Simulation summary

Formula  Theory  Free energy of solute segregation to grain boundaries [eV]  Strongest segregation energy [eV]  Lattice volume expansion per solute atom [Å3]
Cu with Tc in solid solution (600 K)  r²SCAN  -0.296  -0.410  4.33
Al with P in solid solution (600 K)  r²SCAN  -0.575  -0.778  -1.71
Al with I in solid solution (550 K)  r²SCAN  -1.79  -2.25  18.7
Ca in Al at 600 K  r²SCAN  -1.13  -1.44  17.4
Co in Ni at 600 K  r²SCAN  -0.075  -0.047  0.171
Ni with Zr in solid solution (550 K)  r²SCAN  -1.11  -1.24  9.91
Cu with Zr in solid solution (800 K)  r²SCAN  -1.00  -1.22  11.8
Ag with C in solid solution (850 K)  r²SCAN  -0.132  -0.491  10.6
Ag with Si in solid solution (650 K)  r²SCAN  -0.508  -0.651  -2.76
Cu with Sn in solid solution (750 K)  r²SCAN  -0.589  -1.01  10.6
Al with K in solid solution (600 K)  r²SCAN  -1.77  -2.53  22.2
Al with Tl in solid solution (500 K)  r²SCAN  -0.781  -1.06  13.0
Cu with O in solid solution (850 K)  r²SCAN  -0.765  -1.21  11.5
Al with Ir in solid solution (600 K)  r²SCAN  -0.638  -0.826  -7.57
Cu with Hf in solid solution (600 K)  r²SCAN  -0.857  -1.05  10.8
Cu with Zn in solid solution (400 K)  r²SCAN  -0.122  -0.183  1.91
Ni with Hf in solid solution (400 K)  r²SCAN  -0.982  -1.10  9.13
Si in Cu at 800 K  r²SCAN  -0.407  -0.515  0.768
Cu with Ge in solid solution (850 K)  r²SCAN  -0.377  -0.565  3.68
Ni with Tl in solid solution (550 K)  r²SCAN  -0.948  -1.35  10.9
Cu with P in solid solution (750 K)  r²SCAN  -0.839  -1.05  1.30
Cu with Mn in solid solution (900 K)  r²SCAN  -0.244  -0.346  3.48
Cu with Co in solid solution (550 K)  r²SCAN  -0.066  -0.074  0.419
Zn in Ag at 650 K  r²SCAN  -0.164  -0.273  -3.12